Computed values

crystal, symmetry, case, method, result
In7GaTe4Se16, I-4, -, r²SCAN+rVV10, E_f -0.49 eV per atom
Li2GeTe3, Cmc2_1, (100) face, r²SCAN+rVV10, E_surf 0.28 J m-2